DFT results

hexagonal Laves phase ReBe2, r2SCAN lattice parameters and atomic positions by r2SCAN => mean Fermi velocity 6.48 ×10⁵ m/s